Task: estimate the rev-vdW-DF2 result for H2* on H-precovered Ir(211), 9.1 H nm⁻² (1.09 nm² cell).
Answer: H-H bond length within the adsorbate 0.75 Å

Task: estimate the rev-vdW-DF2 result for H2* on Al-terminated RuAl(100) precovered by CH3* at 7.4 nm⁻² (1.07 nm² cell) (remark: a stray imaginary mode, so a lower structure may lie near).
Answer: H-H bond length within the adsorbate 0.75 Å